We ran HSE06 on Mg₂ZnAs₂ (P3m1) and found that its theoretical smallest direct gap is 1.33 eV, its calculated density is 4.34 g/cc and its formation energy ΔE_cp relative to the most competing phases is 6 meV per atom.

When Pb₃GeBr₈ (R3̄m) is calculated with HSE06, the theoretical smallest direct gap is 2.84 eV.